Calculated properties

crystal  theory  result
LaGaO3(120)–Pt(111) interface  r2SCAN+rVV10 with HSE06 band edges  electron Schottky barrier 2.91 eV
C2/c BiVO4(010) on I-42m Zr3GeO8(001)  r2SCAN+rVV10 with HSE06 band edges  valence band offset ΔEv (positive if lower in Zr3GeO8) 0.805 eV; conduction band offset ΔEc (positive if lower in Zr3GeO8) -1.77 eV
Si0.125Ge0.875/Si0.9375Ge0.0625 on Si(001)  HSE06 with spin–orbit coupling  conduction band offset ΔEc (positive if lower in Si0.125Ge0.875) -0.314 eV; valence band offset ΔEv (positive if lower in Si0.9375Ge0.0625) 0.853 eV; calculated Eg(Si0.125Ge0.875) 0.534 eV; calculated Eg(Si0.9375Ge0.0625) 1.07 eV
P-4m2 AlInP2(100) [zincblende (110)] on P-3m1 La2O3(0001)  r2SCAN+rVV10 with HSE06 band edges  valence band offset ΔEv (positive if lower in La2O3) 2.26 eV; conduction band offset ΔEc (positive if lower in La2O3) -0.824 eV